Simulation summary

compound & symmetry & functional & density of states within about 0.2 eV of the Fermi level [states/eV per atom] \\
\hline
Pb4Pt & Ccce, no. 68 & optB88-vdW & 0.478 \\